La2Si3O9 (P63/m) / r2SCAN with the gap of HSE06, with independent particles / highest principal long-wave refractive index 1.69 / energy of the single oscillator that stands for its dispersion 12.4 eV
AgZn2InTe4 (I-42m) / r2SCAN with the gap of HSE06, with independent particles / highest principal long-wave refractive index 2.86 / energy of the single oscillator that stands for its dispersion 4.0 eV